First-principles data

Within HSE06, an O vacancy with added S near the interface of amorphous HfO2 on amorphous InGaZn4O7 (0.6 Å into the amorphous InGaZn4O7 from interface 1) (remark: one site in one model; this method missed its lab check) is found to have an isotropic part of the 33S hyperfine tensor at the atom with the largest spin, charge state +3 of 30.1 MHz. Within HSE06, S-decorated O vacancy near the interface of amorphous Al2O3 on amorphous InGaZnO4 (0.7 Å deep in a-InGaZnO4, measured from interface 2) (remark: one site in one model; this method missed its lab check) is found to have an isotropic part of the 33S hyperfine tensor at the atom with the largest spin, charge state +1 of 50.4 MHz. Within HSE06, a near-interface O vacancy with S incorporated in an amorphous Al2O3/bixbyite In2O3(001) stack (0.1 Å deep in a-Al2O3, measured from interface 1) (remark: one site in one model; this method missed its lab check) is found to have an isotropic part of the 33S hyperfine tensor at the atom with the largest spin, charge state +1 of 18.1 MHz. S-decorated O vacancy near the interface of amorphous HfO2 on amorphous In2O3 (1.0 Å deep in a-HfO2, measured from interface 1) was studied in HSE06 (remark: one site in one model; this method missed its lab check), where its isotropic part of the 33S hyperfine tensor at the atom with the largest spin, charge state +3 equals 21.7 MHz. Within HSE06, S-decorated O vacancy near the interface of amorphous HfO2 on amorphous InGa3Zn2O8 (0.2 Å deep in a-HfO2, measured from interface 1) (remark: one site in one model; its depth differs with its charge; this method missed its lab check) is found to have an isotropic part of the 33S hyperfine tensor at the atom with the largest spin, charge state +3 of 18.5 MHz. Within HSE06, a Si DB (Ge, O and Si back bonds) + S near the interface of HfO2/SiO2 with Si0.75Ge0.25(001) pseudomorphic to Si (0.6 Å beneath interface 1 in Si0.75Ge0.25, upper (001) Si0.75Ge0.25–SiO2 interface) (remark: one site in one model; this method missed its lab check) is found to have an isotropic part of the 33S hyperfine tensor at the atom with the largest spin, charge state 0 of 10.1 MHz. a Si dangling bond (backed by three C) with added SH near the interface of SiO2 on the polar faces of 4H-SiC (interface 1 (SiO2 on the silicon face, (0001), of 4H-SiC), 0.8 Å into the 4H-SiC) was studied in HSE06 (remark: one site in one model; this method missed its lab check), where its isotropic part of the 33S hyperfine tensor at the atom with the largest spin, charge state +1 equals 46.8 MHz. S-decorated O vacancy near the interface of amorphous Al2O3 on amorphous InGa3Zn2O8 (0.7 Å deep in a-Al2O3, measured from interface 1) was studied in HSE06 (remark: one site in one model; this method missed its lab check), where its isotropic part of the 33S hyperfine tensor at the atom with the largest spin, charge state +1 equals 38.2 MHz.